DFT results

We ran PBEsol on a neutral vacancy on the N sublattice in Ta2NbN3 in P-6 (36-atom supercell, referenced to the pure elements) and found that its E_form is 3.63 eV.
When neutral antisite Ba on the Mo sublattice in cubic perovskite BaMoO3 in Pm-3m (35-atom supercell, referenced to the pure elements) is calculated with PBEsol, the E_form is 2.43 eV.